C16 Zr2Ni (I4/mcm), neutral Ni vacancy, 24-atom cell by r2SCAN → density of states within about 0.4 eV of the Fermi level 1.100 states/eV per atom
MoWNb₂Se₈ (Pmm2) by GFN1-xTB (tight binding) (remark: doubtful: it relaxed to a cell whose proportions differ from the given one's by over 8%) → density of states within about 0.4 eV of the Fermi level 0.581 states/eV per atom